Simulation summary

Q: What does revTPSS give for ordered In₀.₅Al₀.₅N in R3m (under uniaxial strain of -1.6% in the [0001] direction)?
A: The hole mass (harmonic mean over directions) is 0.277 m_e, the energy relative to the unstrained cell is 3.465 meV/atom and the uniaxial stress, positive in tension is -4.738 GPa.

Task: estimate the optB88-vdW result for Cs₂NaBiF₆ in Fm3̄m.
Answer: shear modulus (Hill average) 23.10 GPa, Young's modulus (Hill average) 58.82 GPa, elastic constant C11 81.06 GPa, elastic constant C12 24.33 GPa and elastic constant C44 20.13 GPa

Q: What does GGA-PBE give for zinc-blende SnC in F-43m (at 4 GPa)?
A: The lattice constant a is 5.038 Å, the density is 6.791 g/cm³, the mean distance to the nearest neighbour is 2.181 Å, the shortest distance from C to its first shell of neighbours is 2.181 Å, the longest distance from C to its first shell of neighbours is 2.181 Å and the change in volume is -3.002 %.

Task: estimate the GGA-PBEsol result for Ti₄IrCu₃ in P4/mmm.
Answer: density 8.438 g/cm³, mean distance to the nearest neighbour 2.635 Å, lattice constant a 6.184 Å, lattice constant c 2.955 Å and mean distance from the Ti site to its 8 nearest neighbours 2.639 Å